DFT results

LDA gives orthorhombic GaIn2P3 (No. 44) (shear strain of +6.75% between the [010] and [001] directions) a strain energy E_s of 17.08 meV atom⁻¹ and a tangential stress of 3.504 GPa.
MACE-MPA-0 (machine-learned potential) predicts that monoclinic NiRuSi2 (No. 4) (-2% (001) biaxial strain) has a strain energy E_s of 9.777 meV atom⁻¹ and an average in-plane normal stress (+ tensile, − compressive) of -6.648 GPa.
PET-OMAD-S (machine-learned potential) gives cubic CuLiS8Ti4 (No. 216) (uniaxial strain ε = -2% along [111]) a strain energy E_s of 1.917 meV atom⁻¹ and a tension-positive uniaxial stress of -1.703 GPa.
EAM (force field) predicts that trigonal Mo2W (No. 164) (uniaxial strain ε = +2.4% along [0001]) has a strain energy E_s of 8.769 meV atom⁻¹ and a tension-positive uniaxial stress of 7.252 GPa.
PET-MAD-S 1.6 (machine-learned potential) gives Cd2Sn2SSe3 (R3m) (+2% biaxial strain in the (10-10) plane, other dimensions held) a strain energy E_s of 7.373 meV atom⁻¹ and an average in-plane normal stress (+ tensile, − compressive) of 1.927 GPa.
SevenNet-0 (machine-learned potential) predicts that orthorhombic BaO6SrZr2 (No. 38) (uniaxial strain ε = -1.2% along [001]) has a strain energy E_s of 1.258 meV atom⁻¹ and a tension-positive uniaxial stress of -2.235 GPa.
GGA-PBEsol gives Al3V3N8 (P-6) (-1.6% uniaxial strain along [1-100]) a strain energy E_s of 1.027 meV atom⁻¹ and a tension-positive uniaxial stress of -1.587 GPa.
PET-OMAD-S (machine-learned potential) gives a two-dimensional structure of molybdenum diselenide (+3% in-plane biaxial strain) a strain energy E_s of 22.96 meV atom⁻¹ and an avg. in-plane σ_2D (tension > 0) of 3.780 N/m.